{"formula": "monoclinic HgPtCl6", "sg": "C2/m", "case": "isolated sheet, 1 layer", "xc": "DFT-r2SCAN", "EA [eV]": 5.4}
{"formula": "rhombohedral SnZrO3", "sg": "R-3", "case": "isolated sheet, 1 layer", "xc": "rVV10", "EA [eV]": 2.4}
{"formula": "rhombohedral LiVSe2 (11-20) surface", "sg": "R3m", "case": "16.8 Å film", "xc": "DFT-PBEsol", "EA [eV]": 4.3}
{"formula": "rhombohedral CsLaTe2 (11-20) surface", "sg": "R-3m", "case": "9.4 Å film", "xc": "r²SCAN+D3(BJ)-ATM", "EA [eV]": 2.4}
{"formula": "orthorhombic Sr2ZrO4 (010) surface", "sg": "Pbam", "case": "10.2 Å film", "xc": "DFT-HSE06", "EA [eV]": 1.1}
{"formula": "MgPSe3", "sg": "R-3", "case": "sheet, 2 layers", "xc": "optB86b-vdW", "EA [eV]": 3.9}
{"formula": "xenotime HoPO4 (110) surface", "case": "9.8 Å film", "xc": "DFT-PBEsol", "EA [eV]": 6.0}
{"formula": "orthorhombic Zn2NI (100) surface", "sg": "Pnma", "case": "9.5 Å film", "xc": "DFT (LDA)", "EA [eV]": 4.9}
{"formula": "hexagonal LiO (11-20) surface", "sg": "P-6m2", "case": "9.3 Å film", "xc": "HSE12", "EA [eV]": 0.9}
{"formula": "HfZrSn2S8", "sg": "I-4m2", "case": "(100) surface, 8.3 Å film", "xc": "r²SCAN+D3(BJ)-ATM", "EA [eV]": 5.4}
{"formula": "NaSbS2", "case": "(001)-cut slab, about 11 Å thick, with Li for the outermost Na", "xc": "DFT-HSE06", "EA [eV]": 4.3}
{"formula": "rhombohedral ZrSHBr", "sg": "R3m", "case": "isolated sheet, 4 layers", "xc": "r²SCAN+D3(BJ)", "remark": "doubtful", "EA [eV]": 7.0}